First-principles data

## Hf4Ru3Zn in P4/mmm, on the lattice of Hf4Fe3Zn
HSE06 results
theoretical energy band gap: 0.00 eV

## Au5Co in P4/mmm
PBEsol results
elastic constant C13: 165.4 GPa
elastic constant C33: 193.5 GPa
elastic constant C44: 42.05 GPa
maximum spin magnetic moment on a single atom: 1.785 Bohr magnetons
E_MAE (easy axis > 0): 0.039 meV atom⁻¹
Ku: 0.396 MJ/m³

## Ga2Al2ScN5 in Imm2
HSE06 results
theoretical energy band gap: 3.88 eV

## AlNa3F6 in I4/mmm, at p = 10 GPa
HSE06+BSE results
binding energy of the lowest zero-momentum exciton: 1.845 eV
EX (lowest bright state): 6.514 eV
refractive index at 589 nm including excitonic effects: 1.386
experiment: AlNa3F6 (cryolite) at ambient pressure: refractive index 1.339 (at 589 nm, single listed value)